monoclinic VO$_{2}$ [P2$_{1}$/c, #14], bands: r2scan, kelvin: 600 | r2SCAN+DMFT on the frontier bands at 600 K | instantaneous local magnetic moment along one axis from DMFT on the frontier bands 1.01 μB